{"formula": "Ga2In4P3As3", "sg": "Cm", "xc": "DFT-PBEsol", "average volume per atom [Å^3/atom]": 25}